First-principles data

ZrO2(-111) (monoclinic, clean surface), C atom (bonded to O and 2 C, and to O of the surface) of intact adsorbed hexafluoroacetylacetone (enol), surface coverage 0.75 nm⁻² by r2SCAN on r2SCAN+rVV10 geometries (remark: at best metastable, as a reacted form is lower) → Bader effective charge of carbon in the ground state 1.09 e, final-state partial charge on C from Bader analysis, including the charge of the core hole -0.02 e, Bader electron gain ΔN of the adsorbate in response to core ionization (overestimates the transferred charge) 0.66
CaRh2Ge2 in I4/mmm by TASK (remark: not checked against measurements) → ballistic conductance per unit area across the (001) plane 0.471 ×10¹⁵ S/m², ballistic conductance per unit area across the (100) plane 0.378 ×10¹⁵ S/m², ballistic conductance per unit area across the (110) plane 0.378 ×10¹⁵ S/m², ballistic conductance per unit area across the (101) plane 0.401 ×10¹⁵ S/m², ballistic conductance per unit area across the (111) plane 0.386 ×10¹⁵ S/m², direction-averaged specific Sharvin conductance 0.413 ×10¹⁵ S/m²
(101)-oriented α-cristobalite SiO2 with a single-silanol surface concentration of 4.9 × 10¹⁴ cm⁻², O atom (in C6H19AlHfN3O2; bonded to Al and Hf) of the adsorbed product of the step Al-O-H* + Hf(NMe2)4 → Al-O-Hf(NMe2)3* + HNMe2 (earlier: AlMe3 monomer binds at O-H and loses Me as CH4, then H2O replaces the grafted group's Me with OH, releasing CH4 (twice)), surface coverage 0.61 nm⁻² by HSE06 ΔSCF on r2SCAN+rVV10 geometries (remark: not checked against measurements; the product may have lower forms) → O 1s core-level shift with respect to O bound to 2 H atoms in gaseous H2O -3.93 eV
titanium mononitride in Fm-3m, under uniaxial tension along [100], all other stress components relaxed by DFT (r2SCAN) (remark: past the first instability in r2SCAN) → stiffness of the softest long-wavelength acoustic mode at a tensile strain of 10% 81.7 GPa, stiffness of the softest long-wavelength acoustic mode at a tensile strain of 12.5% 35.6 GPa
clean Ir(111), reaction RuO4 → RuO3* + O*, A = 1.02 nm², P = 10 Pa by transition-state theory on rev-vdW-DF2//r2SCAN+rVV10 (remark: this method missed its lab check on sticking probabilities; a higher saddle may lie on the way; a lower, reacted state exists; an upper limit; no saddle was found) → lg of the reactive collision probability at the surface at 250 °C 0.0
glassy InGaZnO4, hydroxyl's H at interstitial H (charge -1; with two electrons trapped on metals) by HSE06 on r2SCAN geometries (remark: such values missed their lab check, which had only other elements; a learned potential made the glass; some sites may ionize in a larger cell; some sites aren't minima in HSE06; most sites include a lasting rearrangement of the glass; most sites are probably less stable than at charge +1) → unsigned quadrupolar coupling C_Q of the ²H nucleus, average of 63 sites 0.243 MHz, min abs(C_Q) for ²H over 63 sites 0.149 MHz, max. absolute ²H QCC (C_Q, 63 sites) 0.308 MHz, standard deviation (1σ) of the magnitude of the ²H quadrupolar coupling constant C_Q over 63 sites 0.038 MHz, size of the quadrupole coupling C_Q of ²H (mean over the 4 sites where its O is bonded to 2 Ga) 0.219 MHz, unsigned quadrupolar coupling C_Q of the ²H nucleus, average of the 3 sites where its oxygen atom has bonds to 2 Ga and 1 Zn 0.258 MHz
MgAg2In in Fm-3m, (110) surface orientation, in-plane transport direction orthogonal to [1-10], no grain boundaries, purely diffuse surface scattering by r2SCAN + a Boltzmann size-effect model (remark: not checked against measurements; its bulk resistivity comes from a calculation that missed its lab check; the lattice has imaginary phonons at 295 K in one or more functionals) → square-wire resistivity at 295 K and 5 nm linewidth 29.5 μΩ·cm, square-wire resistivity at 295 K and 10 nm linewidth 18.1 μΩ·cm, square-wire resistivity at 295 K and 20 nm linewidth 12.3 μΩ·cm
fluorinated monoclinic HfO2(-111), with 18.3 F per nm², reaction HfCl* + 3 F* → Hf vacancy + HfF3Cl(g) at a top Hf atom (originally bonded to already come out onto the surface, 6.3 Å from its site, and has 6 F), in a rebuilt form of the surface, 1.31 nm² cell by rev-vdW-DF2//r2SCAN+rVV10 (remark: not checked against measurements; the surface has many rebuilt forms, and lower ones may exist; the surface is metastable, as it has a lower form) → E_des(etch product) 2.21 eV
hcp Co in P63/mmc, interstitial B, in the lowest form on its migration path by RPBE (remark: this method missed its lab check) → lowest eigenvalue of the elastic dipole tensor (positive for lattice expansion) 9.9 eV, intermediate eigenvalue of the elastic dipole tensor (positive for lattice expansion) 9.9 eV, highest principal component of the elastic dipole tensor, P_max (positive for expansion of the host) 10.5 eV
HZO in Pc, (Si_Hf–H_i) defect complex, orthorhombic (polar), alternately stacked (001) planes of Hf and Zr, defect charge -1, C1 point symmetry by RPBE at r2SCAN's lattice → H–Si bond length at the defect 1.406 Å
reaction of adsorbed Si3H8 with adsorbed Br to form adsorbed SiH3SiH2SiH2 and adsorbed HBr on the Si-terminated (111) surface of TiSi2 in the C54 structure by harmonic transition-state theory on r2SCAN+rVV10//rev-vdW-DF2 (remark: the same calculation in rev-vdW-DF2 missed its lab check on barriers) → 200 °C forward rate constant per site at unit coverages, log10(k/s⁻¹) 0.0, 300 °C forward rate constant per site at unit coverages, log10(k/s⁻¹) 2.3, 400 °C forward rate constant per site at unit coverages, log10(k/s⁻¹) 4.0, log₁₀(k_−1/s⁻¹), reverse step, per site with θ = 1 for each reacting adsorbate, T = 300 °C 8.7
polar orthorhombic (Pca21) Hf0.5Zr0.5O2 with Sc on 6.25% of the cation sites and compensating vacancies on 1.56% of the O sites, (001) film, -2% biaxial strain, Hf15Zr15Sc2O63 SQS cell, homogeneous polarization switching via Pbcm with O crossing the cation planes by r2SCAN+rVV10 (remark: this method missed its lab check; real films switch at far lower fields) → ideal coercive field from the steepest point of the switching energy profile, forward 18.5 MV/cm, backward intrinsic coercive field (maximum-slope estimate from the switching path) 18.7 MV/cm
coincidence interface of Ir(111) with Ta-terminated WC-type TaN(0001), 16:13 coincidence cell, rotation angle 13.9°, TaN strained by 2.7% and 2.7% by RPBE (remark: the same calculation in r2SCAN missed its lab check; an idealized interface; its electronic or magnetic state is unsure) → work of adhesion, Wad 5.28 J/m2
RhAl in Pm-3m, interstitial C, under 1 bar each of CH4 and H2, if no compound forms by PBEsol on rescaled r2SCAN geometries (remark: not checked against measurements) → log10 of the carbon solubility (atoms per host atom) at 100 °C -65.0, log10 of the carbon solubility (atoms per host atom) at 400 °C -33.7, log10 of the carbon solubility (atoms per host atom) at 800 °C -18.9
asymmetric 43.2° grain boundary (5 -8 4)/(-10 -2 1) (Σ35) in CsCl-type IrAl by LAK + Landauer transport (remark: the same calculation in r2SCAN missed its lab check on pure metals' clean boundaries; a form of nearly equal energy has another resistance; may not be converged) → RA 8.88 fΩ m², electron reflection coefficient R (mean), (5 -8 4) side incidence 71.6 %, electron reflection coefficient R (mean), (-10 -2 1) side incidence 71.8 %, Landauer conductance per unit area 0.08073 ×10¹⁵ S/m²
neutral complex [Sb(SO4)(OH)(H2O)2] in water, seesaw, singlet, ligand bound by 1 sulfuryl O; ligand, in any protonation state: sulfate by ωB97M-V/SMD//B3LYP-D4 with no outer waters → Wiberg bond order from Sb to the ligand's sulfuryl O 0.50, Sb–hydroxido Wiberg BO 0.80, lowest Sb–OH2 Wiberg bond index 0.26, highest Wiberg bond index (WBI) between Sb and a coordinated water molecule 0.43